Simulation summary

Formula, Space group, System, Method, Remark, Result
Zr₂VS₄Te₂, Cm, "isolated sheet, 2 layers", GAM, -, net spin moment 0.2 μB per atom
AuCuSnBi, P3m1, "(11-20) surface, 8.7 Å film", GGA-PBEsol, -, electronic density of states near the Fermi level (within about 0.2 eV) 0.454 states/eV per atom
Ba4CeMn3O12, R-3m, -, HSE, not the ground state, calculated largest energy gap near the Fermi level 3.518 eV; calculated E_LUMO − E_HOMO 3.518 eV; largest atomic spin magnetic moment 2.587 Bohr magnetons
W₃MoS₄Se₂Te₂, P3m1, "phosphorus-for-sulfur substitution (site 4 of 4), 1 in 16", r²SCAN+D3(BJ)-ATM, doubtful, total magnetization of the cell 0.248 Bohr magnetons; largest atomic spin magnetic moment 0.023 Bohr magnetons
Zr₃Pd₄Ge₂Si₂, C2/m, "antimony-for-silicon substitution, 1 in 6", HSE, -, electronic density of states near the Fermi level (within about 0.4 eV) 0.263 states/eV per atom
SrS₃, Aea2, "(010) surface, 16.1 Å film", HSE, -, EA 3.3 eV
Sr5In3, Fmmm, "La substituting for Sr (8-fold site), 1 in 20", HISS, -, electronic density of states near the Fermi level (within about 0.4 eV) 0.758 states/eV per atom
CsLiCl₂, P4/nmm, -, PET-OMAD-S (machine-learned potential), -, formation energy from the elements -2.0 eV per atom